Simulation summary

gallium phosphide (GaP) (Pnnm) / DFT (r2SCAN) / bulk modulus 84 GPa; vs measured: GaP (F-43m): bulk modulus 88.3 GPa
Be10Mn4LuSiAs9 (Cm) / DFT (r2SCAN) / bulk modulus 85 GPa
cesium manganese oxide (Cs2MnO3) (Cmce) / r2SCAN+U / bulk modulus 31 GPa
TaTiBaKO6 (R3m) / DFT (r2SCAN) / bulk modulus 130 GPa